{"compound": "LuBiO4", "space_group": "I-4m2", "method": "r2SCAN+rVV10", "magnetic moment [μB per atom]": 0.00}
{"compound": "Hf2MnInBi2", "space_group": "P4/mmm", "method": "r²SCAN", "remark": "the magnetic order is undecided", "magnetic moment [μB per atom]": 0.00}
{"compound": "CaThGe3", "space_group": "P-4m2", "method": "r²SCAN", "magnetic moment [μB per atom]": 0.00}
{"compound": "ThPoO", "space_group": "P4/nmm", "method": "r²SCAN", "magnetic moment [μB per atom]": 0.00}
{"compound": "holmium tritelluride (HoTe3)", "space_group": "Cmcm", "method": "r2SCAN+rVV10", "remark": "4f moments left out", "magnetic moment [μB per atom]": 0.00}
{"compound": "calcium scandate (CaSc2O4)", "space_group": "Pnma", "method": "r²SCAN", "magnetic moment [μB per atom]": 0.00}
{"compound": "KLi4Nb5O10", "space_group": "P-6m2", "method": "r²SCAN", "magnetic moment [μB per atom]": 0.00}
{"compound": "MgPdAs", "space_group": "F-43m", "method": "r²SCAN", "magnetic moment [μB per atom]": 0.00}
{"compound": "SrWS4", "space_group": "I-42m", "method": "r2SCAN+rVV10", "magnetic moment [μB per atom]": 0.00}
{"compound": "Ta3MoC4", "space_group": "Pm-3m", "method": "r²SCAN", "magnetic moment [μB per atom]": 0.00}
{"compound": "wurtzite AlP", "space_group": "P63mc", "method": "r²SCAN", "magnetic moment [μB per atom]": 0.00}
{"compound": "Zr3Cu5Al3", "space_group": "P3m1", "method": "r²SCAN", "magnetic moment [μB per atom]": 0.00}